Simulation summary

Zn<sub>2</sub>In<sub>2</sub>O<sub>5</sub> [No. 160] | r2SCAN+D3(BJ)-ATM | volume: 12.8 Å³/atom